Calculated properties

Formula & System & Method & Remark & Result \\
\hline
[1$\bar{1}$00] symmetric tilt grain boundary with (22$\bar{4}$3) boundary plane in hcp Zr & - & PBEsol & not checked against measurements; may depend on the cell's size; the boundary is a wide layer & work of separation 3.28 J/m² \\
clean TiN(100) surface & C atom (in C4H10N; bonded to 2 H, N and C; one of 2 alike) of the adsorbed product of the step SiH2(NEt2)2 → SiH2(NEt2)* + NEt2*, adsorbed at an areal density of 0.86/nm² & r²SCAN+rVV10 & the program warned about the relaxation's electronic state; the product may have lower forms & bond length C-H 1.10 Å; bond length C-N 1.45 Å; bond length C-C 1.53 Å; height above the adsorbate-free surface's top heavy atom 2.9 Å \\
Ge(111), with one H on each top Ge atom & etch step (*Ge)SiBr3 + HF(g) + H2O(g) → *GeH + H2O(g) + SiBr3F(g) (HF breaking the last Si-Ge back bond, with H2O as the proton's relay), 1.25 nm² cell & r²SCAN+rVV10 & - & length of the new Ge-H bond in the product 1.54 Å \\
gaseous Te(iPr)F & name: fluoro(isopropyl)tellurium & G0W0@ωB97X-D3(BJ)//ωB97X-D3(BJ) & not checked against measurements & binding energy of occupied level 2 (counted from the highest, with levels of like energy grouped) 10.5 eV; binding energy of occupied level 3 (counted from the highest, with levels of like energy grouped) 12.9 eV; binding energy of occupied level 4 (counted from the highest, with levels of like energy grouped) 14.0 eV; binding energy of occupied level 5 (counted from the highest, with levels of like energy grouped) 14.1 eV; binding energy of occupied level 6 (counted from the highest, with levels of like energy grouped) 14.3 eV; binding energy of occupied level 7 (counted from the highest, with levels of like energy grouped) 14.5 eV \\
polar orthorhombic (Pca21) Hf0.75Zr0.25O2 with Ti on 6.25% of the cation sites & stress-free, one quasi-random Hf23Zr7Ti2O64 cell, lowest unconstrained path found for polarization reversal in 32 formula units & HSE06 on r²SCAN+rVV10 geometries & not checked against measurements & switching barrier 67.4 meV per formula unit \\
Hf_Si point defect near the HfO$_{2}$/Si(001) interface & 1.3 Å into the Si from interface 2, the lower (001) face of Si against HfO2, at a site bonded to 4 Si, Fermi level at the VBM of Si, against hcp Hf and Si & HSE06 & one site in one model; includes a wider rearrangement of the stack; its depth differs with its charge; a hybrid's energy for a metal is a doubtful reference; not checked against measurements & formation energy (charge +1) 1.96 eV \\
reaction Ni(iPr-dad)2(g) + 12 H2O2(g) → Ni(s) + 12 CO2(g) + 4 HCN(g) + 26 H2(g) & iPr-dad: 1,4-diisopropyl-1,4-diazabutadiene & rev-vdW-DF2 & this method missed its lab check, putting depositions too far uphill & electronic reaction energy -20.39 eV; reaction free energy with each gas at 1 bar (200 °C) -43.35 eV; reaction free energy with each gas at 1 bar (300 °C) -47.00 eV; reaction free energy with each gas at 1 bar (400 °C) -50.69 eV \\
a bilayer of WSSe (S-W-Se from the bottom) on WSSe (Se-W-S from the bottom) in AbA BcB stacking & under a vertical pressure of 4 GPa, sites lettered from the bottom, anions in capitals & rev-vdW-DF2 & not checked against measurements; sensitive to the choice of valence shells & interlayer spacing between the facing atomic planes 2.691 Å \\
hydroxylated anatase TiO2(001), with 4.7 terminal OH per nm² & intact adsorbed GaMe3, coverage 0.78 per nm² & r²SCAN on r²SCAN+rVV10 geometries & the real surface's full reconstruction is left out & shift of the vacuum level by the adsorbate (relative to the adsorbate-free surface) 0.04 eV \\
adsorbed Ru(acac)2(CO)$_{2}$ → adsorbed Ru(acac)(CO)$_{2}$ + adsorbed acac on Ru(0001) pre-covered by O at 5.0 nm⁻² & 1.59 nm² cell, acac: acetylacetonate & rev-vdW-DF2 & a lower path may have been missed; DFT didn't follow the whole path & Ru-O distance in the transition state (breaking bond) 2.20 Å; magnitude of the transition state's imaginary frequency (rigid slab) 53 cm-1; net Bader charge on the adsorbate in the transition state -0.69 e; zero-point correction to the forward barrier -0.01 eV \\
amorphous In-Ga oxide (In:Ga = 1:5) & O atom (bonded to 1 In and 2 Ga; to 2 In and 1 Ga without the defect; 3.46 Å from the defect) at interstitial H (charge -1; as a hydroxyl; nearest metals Ga at 2.4 Å, In at 2.6 Å, Ga at 2.6 Å, Ga at 2.9 Å and In at 3.2 Å) & HSE06 on r²SCAN geometries & such values missed their lab check; a learned potential made the glass; metals trap two of the electrons, and in HSE06 such forms are almost never as stable as charge +1; includes a lasting rearrangement of the glass & quadrupole coupling C_Q of ¹⁷O 3.76 MHz \\
a-InGaO (In:Ga = 2:1) & In atom (bonded to 4 O; to 5 O without the defect; 2.57 Å from the defect) at an O vacancy holding two H (charge +2; as one H on metal and a hydroxyl; the missing O was bonded to 4 In; nearest metals In at 2.1 Å, In at 2.2 Å, In at 2.5 Å, In at 2.6 Å and Ga at 3.6 Å) & r²SCAN & not checked against measurements; a learned potential made the glass; without the cell's charged background, about 0.2 eV higher per unit of positive charge; with the core hole its sign may differ & initial-state In 1s binding-energy shift (relative to its element's mean in the defect-free film) 0.44 eV; initial-state In 1s binding-energy shift (relative to the same atom without the defect) 0.43 eV \\
RuHCl(CO)$_{3}$* → RuCl(CO)$_{3}$* + H* on Al/Ru-terminated RuAl(110) & - & RPBE//rev-vdW-DF2 & the top lies below the separated reactants or products & activation barrier from the adsorbed reactant -0.21 eV \\
amorphous In-Ga-Zn oxide (In:Ga:Zn = 5:1:6) & O atom (bonded to 3 In and 1 Zn; 3.03 Å from the defect) at interstitial H (charge -1; as H on metal; nearest metals In at 1.9 Å, In at 2.1 Å, Zn at 2.7 Å, Zn at 2.9 Å and In at 3.1 Å) & r²SCAN & not checked against measurements; a learned potential made the glass; usually not the lowest form at this charge; without the cell's charged background, about 0.2 eV higher per unit of positive charge; with the core hole its sign may differ & initial-state O 1s binding-energy shift (relative to its element's mean in the defect-free film) -0.40 eV; initial-state O 1s binding-energy shift (relative to the same atom without the defect) -0.07 eV \\
monoclinic ZrO$_{2}$ & Pd dopant on a Zr site, charge +2, spin 1, about C1 symmetry, nucleus: O with 1 Pd at 1.99 Å and 2 Zr at 2.33 to 2.45 Å, with the most spin & r²SCAN on HSE06 geometries & a lower, rearranged state exists; in a test radical the isotropic part was over 25% off the all-electron value & isotropic ¹⁷O hyperfine coupling a -49.6 MHz; axial ¹⁷O hyperfine coupling b (A∥ = a + 2b) -52.9 MHz \\
gas-phase formation of WH$_{4}$F$_{2}$ and AlH$_{2}$F from WH$_{3}$F$_{3}$ and AlH$_{3}$ via ligand exchange & - & r²SCAN-D4//ωB97X-D3(BJ) & not checked against measurements & reaction enthalpy at 298 K -59.9 kJ/mol \\
substitutional Ru on Si sites at the (114)[1$\bar{1}$0] symmetric tilt grain boundary of C11b-WSi$_{2}$ & substitutional at the most compressed Si site, one solute per 0.82 nm² & r²SCAN & not checked against measurements & segregation energy from a substitutional site in bulk WSi2 (negative if bound) -1.71 eV \\
β-ZrF$_{4}$(100) slab with one ZrF$_{4}$ unit added & reaction Zr* + 4 F* + 4 HI(g) → ZrI4(g) + 4 HF(g) at the added Zr atom (originally bonded to 6 F), cell area 1.54 nm² & rev-vdW-DF2//r²SCAN+rVV10 & r2SCAN+rVV10 missed its lab check on which materials etch & overall reaction energy per atom removed 2.66 eV \\
gaseous MoCl5(NiPr2)⁺ & doublet, rearranged, cation of: pentachloro(diisopropylamido)molybdenum & ωB97X-D3(BJ) & the ion is at best metastable & shortest Mo-Cl distance 2.193 Å; Mo-N distance 2.228 Å \\
reaction CH$_{3}$I* → CH$_{3}$* + I* on Al-terminated D023-ZrAl$_{3}$(110) & - & rev-vdW-DF2 & this method missed its lab check & activation barrier from the adsorbed reactant 0.46 eV; energy of the transition state relative to the gas-phase reactant -0.04 eV \\
amorphous InGaZnO4 (cooled at 270 K/ps) & O atom (of those within 4 Å) whose 1s level changes most at an O vacancy (charge +2) & LAK with a full core hole on r²SCAN geometries & such values missed their lab check; a learned potential made the glass; some sites aren't minima in HSE06; some sites include a lasting rearrangement of the glass & shift of the centroid of the O K-edge absorption (relative to the same atom without the defect, mean over 34 sites) -0.03 eV; shift of the centroid of the O K-edge absorption (relative to the same atom without the defect, lowest of 34 sites) -0.94 eV; shift of the centroid of the O K-edge absorption (relative to the same atom without the defect, highest of 34 sites) 0.56 eV; scatter (1σ) of the shift of the centroid of the O K-edge absorption (over 34 sites) 0.32 eV; shift of the centroid of the O K-edge absorption (relative to the same atom without the defect, mean over the 4 sites where it's bonded to 2 In and 1 Ga) -0.10 eV; shift of the centroid of the O K-edge absorption (relative to the same atom without the defect, mean over the 3 sites where it's bonded to 2 In and 2 Zn) 0.06 eV \\
one Si atom on free-standing graphene with a trivacancy & - & r²SCAN+rVV10 & barely checked against measurements & binding energy (at its deepest site, against the free atom, positive if bound) 8.07 eV; energy relative to an adatom on the pristine sheet (at its deepest site) -7.50 eV \\
c-In$_{2}$O$_{3}$ & Mn dopant on an In site, site In (C2), q = +2, 2 unpaired spins & HSE06 & - & on-site force constant of Mn (softest direction) 16.6 eV/Å²; on-site force constant of Mn (intermediate direction) 18.8 eV/Å²; on-site force constant of Mn (stiffest direction) 24.3 eV/Å² \\
the intermediate in the aqueous oxidation of the Si-Ge bond of Si(OH)3-Ge(SiH3)3 (a cluster model of SiGe) by H2O2 & 3 further explicit waters, etchant at 1 mol/L, multistep oxidation; at this point: adduct & B3LYP-D4/C-PCM & - & Si-Ge distance (bond to the leaving group) 2.434 Å \\